ordered MoAs₀.₅P₀.₅ (Pmm2, orthorhombic), superlattice with 1/1 periodicity by MACE-MPA-0 (machine-learned potential) -> E_f -0.44 eV atom⁻¹